{"formula": "w-AlN", "case": "(Y_{Al}–V_{N}) defect complex, charge -1, spin 1, about Cs symmetry, nucleus: Al with 3 N at 1.90 to 1.95 Å, 2.85 Å from the atom with the most spin", "xc": "DD-PBE0 on HSE06 geometries", "remark": "the ground state is unsure; the isotropic part lacks core polarization", "isotropic hyperfine parameter a for ²⁷Al [MHz]": 138, "²⁷Al dipolar hyperfine coupling b (A∥ = a_iso + 2b) [MHz]": 9.48}
{"formula": "sapphire (Al₂O₃)", "case": "(Ca_{Al}–Hf_{Al}) defect complex, charge +1, spin 1/2, about C1 symmetry, nucleus: Al with 6 O at 1.84 to 1.97 Å, 1.87 Å from the atom with the most spin", "xc": "r2SCAN on HSE06 geometries", "remark": "the isotropic part lacks core polarization", "isotropic hyperfine parameter a for ²⁷Al [MHz]": -11.1, "²⁷Al dipolar hyperfine coupling b (A∥ = a_iso + 2b) [MHz]": 0.65}